Simulation summary

According to RPBE, grain boundary diffusion of Si along the Σ3(111)[1-10] symmetric tilt boundary of fcc Ir (remark: the same calculation in r2SCAN missed its lab check) has a migration energy of the Si–vacancy pair on Ir sites along [1-10] of 1.54 eV and a migration energy of the Si–vacancy pair on Ir sites along [11-2] of 1.54 eV.